Computed values

r2SCAN+rVV10+SOC predicts that substitutional Ge on the Al site (site 2 of 3) in TiCu6Al6 (No. 12) (1 in 12) (remark: doubtful: it includes the strain energy of another functional's geometry) has a substitution energy of 0.72 eV.